First-principles data

compound & space group & case & functional & result \\
\hline
H2N–Si–O–Si(O)(O)–Br dimers at +1% strain & - & - & VASP (PBE, initial state) & ΔE$_B$(O 1s) -0.33 eV; ΔBE(Si 2p, right atom) 2.07 eV \\
Co2ZrGe & Fm-3m & pair: Ge Zr & PET-OMATPES, in a cluster expansion on structures that the potential relaxed and DFT didn't & antisite fraction at 1000 K from an MLIP-based cluster expansion 0.0 %; E$_{ord}$ (MLIP-CE) 242 meV atom⁻¹ \\